Simulation summary

Calculations on Ta₃Ge₂ (P4/mbm) with PBEsol yield an electronic DOS in a window of about ±0.2 eV centered on the Fermi energy of 0.552 states/eV per atom. With rev-vdW-DF2, we obtain for the (10-10) surface of Mg2Si (P-62m) (6.1 Å film) (remark: doubtful) an electronic DOS in a window of about ±0.2 eV centered on the Fermi energy of 0.621 states/eV per atom.